- H/Si(110) (1 H on each first-layer Si), reaction SiH4 → SiH3* + H* (opening one of the surface's Si-Si bonds), 1.25 nm² cell: optB88-vdW//r2SCAN+rVV10 (remark: r2SCAN+rVV10 missed its lab check on barriers) energy barrier with respect to the adsorbed state 2.62 eV, transition-state energy relative to the separated reactants 2.41 eV
- MgO with a hydroxylated (111) face carrying bridging OH at an areal density of 13.1 nm⁻², Al atom (bonded to 2 C and Cl, and to O of the surface) of intact adsorbed AlMe2Cl, coverage 1.09 per nm²: r2SCAN+rVV10 aluminum–carbon bond length 1.98 Å, aluminum–chlorine bond length 2.23 Å, adsorbate–substrate bond distance d(Al–O) 1.86 Å, height above the topmost non-hydrogen atom of the adsorbate-free surface 2.2 Å